First-principles data

## rhombohedral ordered Mg$_{0.75}$Cd$_{0.25}$S [R-3m]
r2SCAN+rVV10 results
D$_{calc}$: 3.59 g/cm³
energy relative to competing phases: 22 meV/atom
cohesive energy E$_{c}$: 3.83 eV/atom

## As2Se3 [R-3m], no spin
r2SCAN+rVV10 results
D$_{calc}$: 5.56 g/cm³
cohesive energy E$_{c}$: 2.94 eV/atom
experiment: As2Se3 (amorphous, glass): density = 4.64 g/cm³; As2Se3 (phase not stated): cohesive energy = 2.93 eV per atom (heats of formation)